According to r2SCAN+rVV10, wurtzite GaN alloyed with Gd at 33.3% of the cation sites ((0001) film at -2% biaxial strain, one quasi-random Ga32Gd16N48 cell, uniform polarization reversal through the layered hexagonal structure) has a switched charge density along c divided by two (Ps) of 117.7 μC/cm², an average anion displacement relative to the cations of 1.328 Å and an effective charge per anion over the polarisation reversal path of -2.91 e.